Within r2SCAN meta-GGA, a Pb substitutional on Ge (PbGe) in zinc blende Ge₀.₅Si₀.₅ (ordered structure, neutral charge state) is found to have an off-center displacement of Pb of 0.00 Å.